DFT results

- supported Sn_6 cluster on W(110) with a half-monolayer (2×1) adlayer of O in 3-fold hollows, adsorbed without reacting with the surface: RPBE (remark: the same calculation in r2SCAN+rVV10 missed its lab check; the flat form isn't level) energy of the heaped or upright form less the flat-lying form 0.33 eV
- In_5 adsorbed on TMS-functionalized α-cristobalite SiO₂(101) (2.4 O-TMS and 2.4 OH groups per nm²), adsorbed without reacting with the surface: PBEsol (remark: the same calculation in r2SCAN+rVV10 missed its lab check; may include a change of the surface itself; an atom lies within the surface; rests on an intact structure that is metastable against reacting with the surface; the flat form may be barely stable, or a saddle) energy of the heaped or upright form less the flat-lying form -0.06 eV
- a 6-atom Re cluster on monolayer h-BN, unreacted with the surface: HSE06+D3(BJ)//r2SCAN+rVV10 (remark: the same calculation in r2SCAN+rVV10 missed its lab check; the flat form isn't level) energy of the heaped or upright form less the flat-lying form -3.62 eV
- Nb_5 on clean rutile TiO₂(110), adsorbed without reacting with the surface: r2SCAN+rVV10 (remark: this method missed its lab check; rests on an intact structure that is metastable against reacting with the surface; depends on the slab's thickness) energy of the heaped or upright form less the flat-lying form -1.08 eV
- a 6-atom Nb cluster on Ag(111), unreacted with the surface: r2SCAN+rVV10 (remark: this method missed its lab check) energy of the heaped or upright form less the flat-lying form 0.27 eV
- monolayer MoTe₂ with an adsorbed Ti_5 cluster, adsorbed without reacting with the surface: rev-vdW-DF2 (remark: the same calculation in r2SCAN+rVV10 missed its lab check; the flat form isn't level) energy of the heaped or upright form less the flat-lying form -1.22 eV
- 3-atom Zn nanocluster on the (0001) face of 4H-SiC, with one hydrogen atom bound to each outermost silicon atom, adsorbed without reacting with the surface: PBEsol (remark: the same calculation in r2SCAN+rVV10 missed its lab check; the heaped form may be barely stable, or a saddle) energy of the heaped or upright form less the flat-lying form 0.19 eV
- a 6-atom Pd cluster on monolayer 1T-PtSe2, unreacted with the surface: r2SCAN+rVV10 (remark: this method missed its lab check; rests on an intact structure that is metastable against reacting with the surface) energy of the heaped or upright form less the flat-lying form 0.21 eV